At the r2SCAN on HSE06 geometries level, Pd on a lattice site in cubic diamond (carbon) (charge +1, spin 1/2, about C3v symmetry, nucleus: C with 4 C at 1.52 to 1.55 Å, 2.25 Å from the atom with the most spin, mean of 3 alike) shows a site spin magnetisation (Voronoi-cell integration) of 0.035 electrons.

According to RPBE//r2SCAN+rVV10, the etch step (*Ge)2(*GeI)GeI + HCl(g) → (*Ge)2GeICl + *GeHI (HCl breaking the Ge-Ge dimer bond) on iodine-passivated Ge(100)-2×1 surface with one iodine atom on each dimer atom (in-plane cell area of 1.28 nm²) (remark: not checked against measurements) has a pre-reaction adsorption energy (negative = favorable) of 0.01 eV and an energy of reaction (infinitely separated reactants to product) of 1.95 eV.